DFT results

Task: estimate the ωB97X-D3(BJ) result for the prereaction complex for the ligand exchange MoBr4(g) + SiH2Cl2(g) → MoHBr3(g) + SiHBrCl2(g) (2S+1 = 3).
Answer: d(Mo–Br) for the bond broken by the reaction 2.38 angstrom, Mayer bond order of the reaction's scissile Mo–Br bond 1.11, d(Si–H) for the bond broken by the reaction 1.47 angstrom, Mayer bond order of the reaction's scissile Si–H bond 0.95, Mo-H bond distance (bond that forms during the reaction) 3.50 angstrom and MBO of the Mo–H bond that forms in the reaction 0.00

Task: estimate the ωB97X-D3(BJ) result for the gas-phase ligand exchange MoO2Br2 + SiCl(CH3)3 → MoO2BrCl + SiBr(CH3)3.
Answer: bond length r(Mo–Br) (reactant 1, reacting bond) 2.38 angstrom, Mayer bond order (MBO) of the reactive Mo–Br bond in the first reactant 1.03, Hirshfeld charge q_Mo in reactant 1 0.83 e, d(Si–Cl) of the reacting bond in the second reactant 2.08 angstrom, Si–Cl Mayer bond order in the second reactant (reacting bond) 1.09 and Si Hirshfeld charge (reactant 2) 0.39 e

Q: What does ωB97X-D3(BJ) give for the ligand-exchange pathway from MoO2(C2H5)Br + Zn(C2H5)2 to MoO2(C2H5)2 + Zn(C2H5)Br in the gas phase?
A: The bond length r(Mo–Br) (reactant 1, reacting bond) is 2.40 angstrom, the Mayer bond order (MBO) of the reactive Mo–Br bond in the first reactant is 1.00, the Hirshfeld charge q_Mo in reactant 1 is 0.85 e, the d(Zn–C) of the reacting bond in the second reactant is 1.96 angstrom, the Zn–C Mayer bond order in the second reactant (reacting bond) is 0.97 and the Zn Hirshfeld charge (reactant 2) is 0.48 e.

Task: estimate the ωB97X-D3(BJ) result for the transition state for the gas-phase silylation reaction MoO2Br2 + Si2Cl6 → MoO2(SiCl3)Br + SiBrCl3 (reaction path with 2S+1 = 1).
Answer: breaking Mo–Br bond length 2.64 angstrom, bond order (Mayer) of the Mo–Br bond undergoing cleavage 0.62, d(Si–Si) of the breaking bond 2.64 angstrom, Si-Si Mayer bond order (breaking bond) 0.54, d(Mo–Si) of the forming bond 2.84 angstrom and forming-bond Mo-Si Mayer BO 0.35